DFT results

LaAuZnP2 [P3m1] was studied in DFT-PBEsol (remark: without LO-TO splitting), where its highest-frequency Γ mode without LO–TO splitting equals 282 cm-1.